First-principles data

crystal & space group & case & functional & remark & result \\
\hline
OH-terminated amorphous SiO$_{2}$ (4.1 OH nm⁻²) & - & C atom (in C8H25N4Sn; bonded to 3 H and N; one of 8 alike) of reacted Sn(NMe2)4 (turned into C8H25N4Sn (with H from the slab, on O)), at a coverage of 0.69/nm² & r2SCAN ΔSCF on r2SCAN+rVV10 geometries & its lab check passed, but had no case like this; one small patch, and a learned potential made the glass; the surface is metastable, as it has a lower form; other products may be lower & C 1s core-level binding energy (CLBE, from the surface's pre-adsorption vacuum level, aligned to one measured peak) 291.23 eV \\
Sc + Y system (two neutral atoms in free space) & - & lowest unrestricted SCF solution located & scalar-relativistic r2SCAN & - & number of unpaired electrons (n$_{α}$ − n$_{β}$) at r = 1.2 Å 4; number of unpaired electrons (n$_{α}$ − n$_{β}$) at r = 1.3 Å 4; number of unpaired electrons (n$_{α}$ − n$_{β}$) at r = 1.4 Å 4; number of unpaired electrons (n$_{α}$ − n$_{β}$) at r = 1.5 Å 4; number of unpaired electrons (n$_{α}$ − n$_{β}$) at r = 1.6 Å 4; number of unpaired electrons (n$_{α}$ − n$_{β}$) at r = 1.8 Å 0.00 \\
MoO(NH$_{2}$)Cl(ad) → MoO(NH)Cl(ad) + H(ad) on β-Mo$_{2}$N(001) (Mo/N-terminated) & - & - & RPBE//rev-vdW-DF2 & - & forward barrier E$_{a}$,fwd, referenced to the adsorbed reactant 1.38 eV \\
gas-phase dissociative electron attachment e⁻ + SeCl(OMe) → SeCl + OCH3⁻ & - & - & CCSD(T)//ωB97X-D3(BJ) & not checked against measurements & 0 K thermochemical threshold energy 0.85 eV \\
product complex of the gas-phase protolysis Rh(CH2CHCH2)3 + (CH3)3CNH2 → Rh((CH3)3CNH)(CH2CHCH2)2 + CH3CHCH2 & - & total electron spin 0 & r2SCAN-D4//ωB97X-D3(BJ) & not checked against measurements & H$_{rel}$ (298 K, separated reactants as zero) 47.5 kJ mol⁻¹ \\
amorphous ternary oxide containing indium and gallium in a mole ratio of 2 to 1 & - & O atom (neighbours Ga at 1.86 Å (which has 5 O), Ga at 1.89 Å (6 O), In at 2.12 Å (5 O); 3.18 Å from the defect) at an O vacancy (charge +1; the missing O was bonded to 1 In and 2 Ga; nearest metals Ga at 2.0 Å, In at 2.1 Å, Ga at 2.6 Å, Ga at 2.9 Å and In at 3.6 Å) & HSE06 on r2SCAN geometries & a learned potential made the glass; the structure isn't a minimum in HSE06; it may ionize in a larger cell; this form is never the stable one in HSE06 & atomic s spin population ρ$_{s}$ in the PAW sphere 0.008 electrons; p-projected spin density integrated over the atomic PAW sphere 0.046 electrons \\
amorphous ternary oxide containing indium and gallium in a mole ratio of 1 to 1 & - & Ga atom (bonded to 5 O at 1.88 to 2.04 Å) (the lower in coupling of 2 such), defect-free quenched configuration #3 & LAK on r2SCAN geometries & such values missed their lab check; a learned potential made the glass & NQCC C_Q for Ga-71 13.3 MHz \\
polar orthorhombic (Pca21) Hf0.5Zr0.5O2 with Al on 6.25% of the cation sites and compensating vacancies on 1.56% of the O sites & - & (001) film at -1% biaxial strain, one quasi-random Hf15Zr15Al2O63 cell, single domain, axis 1 the long one and 3 along the polarization as counted from fluorite & DFT-r2SCAN & not checked against measurements & effective d$_{33}$ of a film clamped by its substrate, along the film normal -2.66 pm/V \\
zinc-blende GaAs & F-43m & interstitial Ti, in its lowest form at each charge & DFT-HSE06 & - & charge-state +2 relaxation volume, Fermi level pinned to the valence band edge 15.9 Å^3; relaxation volume for q = +2, E$_{F}$ at the CBM 53.4 Å^3; dE_f/dε_∥ ((001) biaxial strain, tension positive, charge state +2, E$_{F}$ = E$_{VBM}$) -82 meV/%; minimum ∂E$_{form}$/∂ε over orientations, uniaxial tension along [110] with lateral relaxation, charge state +2, Fermi level at E$_{v}$ -43 meV/%; max. dE_f/dε over orientations (uniaxial stress ∥ [110], tensile ε > 0, q = +2, E$_{F}$ = E$_{VBM}$) -38 meV/% \\
gaseous Ni(dmap) & - & name: (1-dimethylamino-2-propoxo)nickel & B2GP-PLYP-D3(BJ)//ωB97X-D3(BJ) & not checked against measurements; spin-contaminated; an electronic state is unsure & IE_v 6.03 eV; adiabatic ionization potential 5.81 eV; vertical first electron affinity 0.27 eV \\
the aqueous conversion of [LaF3(H2O)5] (square antiprismatic, singlet) to [LaF3(H2O)5] (dodecahedral, singlet) & - & - & ωB97M-V/SMD//B3LYP-D4 with 12 explicit outer waters and a learned potential's vibrations & not checked against measurements; unsure by about 10 kJ/mol & standard-state Gibbs free energy change (25 °C) 8.0 kJ mol⁻¹ \\
orthorhombic Ta$_{3}$N$_{5}$ & - & ruthenium replacing tantalum, Wyckoff position 8f, coordinated by 6 N at 2.09 Å on average & DD-RSH-CAM & - & ZPL energy for hole capture by the -1 charge state 1.28 eV; relaxation energy for hole capture in charge state -1 0.45 eV; average phonon energy ⟨ħω⟩ for hole trapping at a defect of charge -1 72 meV; lower limit on the Huang–Rhys factor for hole capture by a center of charge -1 6.2; classical nonradiative hole-trapping barrier (defect charge -1 before capture) 0.39 eV; peak photon energy emitted if hole capture by the -1 charge state is radiative 0.83 eV \\
otherwise clean Si(001)-2×1 & - & reaction SiH2* → Si* + H2(g) (elimination from an adsorbed fragment; the group's H leaves with one of its own H atoms) bridging neighbouring atoms of two dimers in one row (Si and Si), 2.36 nm² cell & transition-state theory on rev-vdW-DF2//r2SCAN+rVV10 & not checked against measurements; the reference surface relaxed to a lower form & log k (base 10, s⁻¹), 400 °C 0.4; log k (base 10, s⁻¹), 600 °C 3.4; log k (base 10, s⁻¹), 800 °C 5.4; log k (base 10, s⁻¹), 1000 °C 6.7 \\
F-decorated O vacancy near the interface of amorphous Al$_{2}$O$_{3}$ on amorphous InGaZnO$_{4}$ & - & in the amorphous Al$_{2}$O$_{3}$, 1.4 Å away from interface 2 & DFT-r2SCAN & one site in one model; a nearby site is lower; a lower state of another sort isn't counted; a lower structure may be missing; not checked against measurements & energy to release F to an interstitial site 4.2 Å into amorphous Al$_{2}$O$_{3}$, Fermi level at the VBM of amorphous InGaZnO$_{4}$ 1.88 eV; binding energy of F relative to interstitial F at 4.2 Å into the amorphous Al$_{2}$O$_{3}$, positive for bound, E$_{F}$ at the a-InGaZnO$_{4}$ midgap 1.88 eV; F dissociation energy to interstitial F 4.2 Å into a-Al$_{2}$O$_{3}$, E$_{F}$ at the CBM of a-InGaZnO$_{4}$ 1.88 eV \\
gaseous SiMe2Br & - & name: bromodimethylsilicon & ωB97M-V without VV10//ωB97X-D3(BJ) & - & magnitude of the dipole moment 2.19 D \\
amorphous In-Ga-Zn-O (In:Ga:Zn = 4:2:3) & - & Ga atom (bonded to 4 O at 1.80 to 1.86 Å), defect-free quenched configuration #5 & HSE06 on r2SCAN geometries & such values missed their lab check; a learned potential made the glass & NQCC C_Q for Ga-71 10.4 MHz \\
H/t-WSi$_{2}$(112) adlayer system with atomic H on the Si termination & - & slab area 1.24 × 10⁻¹⁴ cm² per cell & RPBE//rev-vdW-DF2 & not checked against measurements; the surface itself rearranges & mean formation energy per adsorbate at 19.3 per nm², against H$_{2}$(g) -0.01 eV \\
Mg$_{2}$Ru$_{5}$B$_{4}$ & Pbam & r2SCAN cell and atomic positions, with b > a > c & r2SCAN + spin-orbit coupling + Boltzmann transport with a constant mean free path & not checked against measurements & orbital contribution to the transverse MR ratio (3-axis avg., B·λ = 100 T·nm) 3.0 %; orbital contribution to the transverse MR ratio (3-axis avg., B·λ = 1000 T·nm) 61 %; longitudinal orbital magnetoresistance Δρ/ρ at Bℓ = 100 T nm, averaged over three axes 0.82 %; longitudinal orbital magnetoresistance Δρ/ρ at Bℓ = 1000 T nm, averaged over three axes 14 % \\
Cl atom loss from gaseous W(CF$_{3}$)Cl$_{5}$ to form W(CF$_{3}$)Cl$_{4}$ & - & - & B2GP-PLYP-D3(BJ)//ωB97X-D3(BJ) & not checked against measurements & ΔE$_{diss}$(0 K) 2.37 eV \\
gas-phase EI fragmentation RuBr$_{2}$(CO)$_{2}$ + e⁻ → [RuBr(CO)$_{2}$]⁺ + Br + 2e⁻ & - & - & CCSD(T)//ωB97X-D3(BJ) & not checked against measurements & 0 K thermochemical threshold energy 11.10 eV \\
gaseous InMe2(dmae) & - & name: (2-dimethylaminoethoxo)dimethylindium & PBE0-D3(BJ)//ωB97X-D3(BJ) & not checked against measurements; the ion is at best metastable; a dipole-bound anion wouldn't show in this basis & EA (adiabatic, to the rearranged anion) -0.08 eV \\
amorphous In-Ga-Zn-O (In:Ga:Zn = 5:1:6) & - & O atom (bonded to 1 In and 2 Zn at 1.93 to 2.09 Å), defect-free quenched configuration #3 & HSE06 on r2SCAN geometries & such values missed their lab check; a learned potential made the glass & ¹⁷O NMR quadrupolar coupling parameter C_Q -5.37 MHz \\
BaAlGeF & P4/nmm & r2SCAN structure & r2SCAN + spin-orbit coupling & - & specific Sharvin conductance, (001) plane 0.00345 ×10¹⁵ S/m²; specific Sharvin conductance, (100) plane 0.0897 ×10¹⁵ S/m²; specific Sharvin conductance, (110) plane 0.0865 ×10¹⁵ S/m²; specific Sharvin conductance, (101) plane 0.0825 ×10¹⁵ S/m²; specific Sharvin conductance, (111) plane 0.0828 ×10¹⁵ S/m² \\
dissociative electron attachment to gas-phase MoO$_{2}$FCl yielding F⁻ and MoO$_{2}$Cl & - & - & PBE0-D3(BJ)//ωB97X-D3(BJ) & not checked against measurements & 0 K thermochemical threshold energy 2.25 eV \\